DFT results

Within r2SCAN+rVV10, a (001)-oriented CuIn3P2Te2 surface (P-4m2, no. 115) (top layer a half layer of Cu, then Te, from the bulk band edges) is found to have an electron affinity of 4.4 eV.
Within HSE06, the hafnium self-interstitial (Hf_i) in Hf2ON2 (P1, no. 1) is found to have a (+/0) thermodynamic transition level above the valence band edge of 2.95 eV and a donor ionization energy (+/0) of 0.22 eV.